{"formula": "M-phase (P21/c) HfO2 (-111) film with 5 layers of metal ions and vacuum on both sides", "case": "1 × 3 O removed and 1 × 2 N added per 44 Å² of each surface", "xc": "r²SCAN+rVV10", "remark": "not checked against measurements", "surface energy (mean of both faces, relative to the crystal and free NH3 and H2O at 0 K) [J/m²]": 3.57, "energy relative to the bulk monoclinic (P21/c) phase and free NH3 and H2O at 0 K [meV per cation]": 971.7, "energy change from the bare film (per 3 O replaced by 2 N, taking up NH3 and giving off H2O, negative if favorable) [eV]": 5.626, "magnitude of the difference between its faces' vacuum levels [eV]": 0.00, "change in ionisation energy from the bare film (from the bulk band edge, mean of both faces) [eV]": -0.35}
{"formula": "a free-standing (110) film of 6 cation layers cut from tetragonal (P42/nmc) ZrO2", "case": "indexed on a 3.6 × 3.6 × 5.2 Å cell, in-plane lattice relaxed, with areas as cut, bare", "xc": "r²SCAN+rVV10", "remark": "not checked against measurements", "surface energy (mean of both faces) [J/m²]": 2.04, "energy relative to the bulk monoclinic (P21/c) phase [meV per cation]": 623.5, "energy of the crystal that it was cut from relative to the bulk monoclinic (P21/c) phase [meV per cation]": 60.9, "magnitude of the difference between its faces' vacuum levels [eV]": 0.01}
{"formula": "t-Hf0.5Zr0.5O2 (001) slab in vacuum (P42/nmc, 2 cation layers)", "case": "indices w.r.t. 3.6×3.6×5.2 Å cell, alt. Hf/Zr planes, clean, symmetry locked", "xc": "LDA on r²SCAN+rVV10 geometries", "remark": "not checked against measurements; keeps its phase only while its symmetry is held", "surface energy (mean of both faces) [J/m²]": 1.57, "energy relative to the bulk monoclinic (P21/c) phase [meV per cation]": 1338.5, "magnitude of the difference between its faces' vacuum levels [eV]": 0.00}